Crystal	System	Method	In-P Wiberg bond order (bond to the leaving group)	IAO charge on the central In atom [e]	IAO charge on the leaving P [e]	WBI(In–O, forming)
second saddle point on the aqueous H2O2 oxidation pathway of the In-P bond of In(OH)2(H2O)-PH2, a cluster model of InP	3 further explicit waters, etchant at 1 mol/L, multistep oxidation; at this point: In-O forms	ωB97M-V/SMD//B3LYP-D4	0.68	1.35	0.87	0.14